Simulation summary

[r2SCAN with independent particles and HSE06's gap] SrCu2O2 in #141, gap: HSE06, wavelength: 589, thickness: 500: polarization-dependent absorption edge shift = 0.14 eV, α(589 nm) = 0.00 per μm, theoretical maximum solar cell efficiency for a film 500 nm thick = 2.8 %, high-frequency dielectric constant ε∞ in the independent-particle approximation = 4.96, reciprocal dispersive power = 11.9
[a learned potential, which relaxed it where DFT didn't] Sr2Pd3Ag in #194: volume V from ML-potential-only geometry optimization = 20.57 A^3/atom, MLIP formation energy of the MLIP-relaxed structure = -0.531 eV/atom, ML-potential energy above competing phases at the potential's own optimised structure = 18 meV atom⁻¹
[r2SCAN+D4] beta-Cu2HgI4 in I-42m: minimum splitting between the top two valence bands near the VBM = 0.00 eV, effective hole mass mh* along the direction of smallest mass = 1.01 mₑ, maximum eigenvalue of the hole effective-mass tensor = 1.33 mₑ, energy separation between the highest and second-highest valence bands at the VBM k-point = 0.00 eV, maximum electron or hole effective mass over all directions = 1.33 mₑ, greater of the density-of-states masses mde and mdh = 2.62 mₑ
[DFT (r2SCAN)] BaIn2Te4 in #66: optical permittivity ε_opt = 7.47
[r2SCAN+rVV10] Dy(OH)2Cl in #11, (001) surface (remark: 4f levels left out): valence band maximum below the vacuum level = 7.81 eV
[DFT (r2SCAN)] MgZn2P2 in P-3m1: optical permittivity ε_opt = 10.59, frequency of the lowest-lying optic mode at the zone centre = 99 cm^-1, highest zone-centre phonon wavenumber with the longitudinal-optical (LO) correction = 345 cm^-1, average frequency of the IR-active modes = 194 cm^-1
[PBEsol, harmonic] TbAl2Ge2 in #164: mean force constant of Ge (PBEsol) = 141 N/m
[PET-MAD] Ca4Pd7Ge6 in #229, temperature: 1200: linear thermal expansivity α averaged over 300–1200 K in MD with a foundation potential = 25.9 ppm/°C, largest minus smallest linear CTE along the crystallographic axes (300 to 1200 K, molecular dynamics with a foundation potential) = 0.0 ppm/°C
[DFT (r2SCAN)] ZrBeZn in #186: lowest principal value of ρe-ph at room temperature from the r2SCAN functional = 27.07 micro-ohm cm, ratio of the largest to the smallest principal resistivity calculated with r2SCAN = 2.35, phonon contribution to the resistivity at 77 K (Ziman formula, r2SCAN meta-GGA) = 4.28 micro-ohm cm, phonon-limited temperature coefficient of resistivity α (300 K) = 0.39 % per K, Drude relaxation time at room temperature (r2SCAN) = 18.4 fs, Drude plasma frequency calculated with r2SCAN = 2.82 eV
[r2SCAN, for the best-conducting or the mean polarisation] SrSbSeIF in #129: energy ħω_pl of the lowest plasma resonance (highest-conductivity or mean polarisation) = 3.67 eV
[r2SCAN+rVV10] PbTe2 in #140: mean atomic volume = 33.0 A^3/atom
[DFT (PBEsol)] Ru2BH in P63/mmc: density = 10.02 g/cm³, density of states at the Fermi level = 0.67 per eV per atom
[DFT (r2SCAN)] Rb2PbF6 in #159: magnetization M = 0.00 μB/atom
[DFT (r2SCAN)] Ca2SbO3(OH)3 in #8: density = 3.55 g/cm³, formation energy with respect to competing phases = 44 meV atom⁻¹, atomization energy per atom = 4.57 eV/atom
[r2SCAN, of the electrons alone, at long wavelengths] thenardite (Na2SO4) in Fddd: refraction index = 1.480, optical anisotropy Δn = 0.015; vs experiment: refractive index = 1.484 (orthorhombic), size of the birefringence = 0.013 (thenardite)
[DFT (r2SCAN)] B2 TaRu in #221: E_form = -0.33 eV/atom
[hybrid DFT (HSE06)] NaLiTe in #186: calculated direct gap Eg^dir = 3.00 eV
[DFT (r2SCAN)] Ag5Cu3S4 in #166: E_form = -0.14 eV/atom
[r2SCAN with independent particles and G0W0's gap, at long wavelengths] TeSe in #1: static birefringence Δn (IPA) = 0.825, static refractive index in the independent-particle approximation = 4.12; vs experiment: TeSe (phase not stated): refractive index = 2.8 (film, at 550 nm)
[the Bethe-Salpeter equation (on r2SCAN's bands, from G0W0's gap)] CaIrO3-type Al2O3: calculated optical gap (first bright exciton, based on the G₀W₀ band gap) = 7.45 eV
[DFT (PBEsol)] Li2AuAl in F-43m: ρel-ph (T = 300 K, lowest-resistivity direction) = 6.61 micro-ohm cm, electrical resistivity anisotropy ratio (max/min) = 1.00, ρph(77 K) from Ziman's resistivity formula = 0.92 micro-ohm cm, phonon-limited temperature coefficient of resistivity α (300 K) = 0.39 % per K, Drude transport lifetime τtr at room temperature = 12.4 fs, Drude plasma frequency ωp from PBEsol = 7.74 eV
[DFT (r2SCAN)] NaCuO in I4/mmm: static dielectric constant κ = 6.4
[optB86b-vdW] KTa3Te6 in #12: magnetization M = 0.00 μB/atom
[r2SCAN+rVV10] RbAg2CuTe2 in #12: mean atomic volume = 26.9 A^3/atom
[DFT (r2SCAN)] CsScP2O7 in #160: calculated band-gap energy = 4.84 eV
[DFT (PBEsol)] Ti2ReB2 in #127: electrical resistivity at 300 K = 9.9 micro-ohm cm
[DFT (r2SCAN)] Li3NbS4 in I-42m: bulk elastic modulus = 31 GPa
[r2SCAN+rVV10] VO(PO4) in P4/n: pressure dependence of the mean index of refraction d⟨n⟩/dP = 21.63 10⁻³ per GPa, largest stress-optical coefficient = 6.63 per TPa, highest AO figure of merit for longitudinal acoustic waves = 40.5 10⁻¹⁵ s³/kg, maximum Brillouin figure of merit n⁷p²/(ρv) = 792 10⁻⁹ m² s/kg
[DFT (r2SCAN)] CrIrSe4 in #10: E_form = -0.47 eV/atom
[DFT (r2SCAN)] V3GaC2 in #194: magnetization M = 0.00 μB/atom
[r2SCAN+rVV10, from the optical spectrum] Sc2Ni2Sn in P4/mbm: intraband plasma energy ħω_p = 4.32 eV
[PBEsol, Reuss's bound at 300 K] YHgTlPb in Pmmm: BR (300 K, PBEsol) = 56 GPa